DFT results

| Formula | Space group | Theory | Remark | Calculated bandgap [eV] | lab value |
|---|---|---|---|---|---|
| AgSrTeI | R-3m | r2SCAN+rVV10 | - | 2.19 | - |
| MnZnSi2O6 | C2/c | HSE06 | - | 4.00 | - |
| Ba7GaB6O18 | R-3 | HSE06 | - | 0.00 | - |
| M-TaSmO4 | - | HSE06 | 4f levels left out | 5.71 | optical gap 3.68 eV (diffuse reflectance) |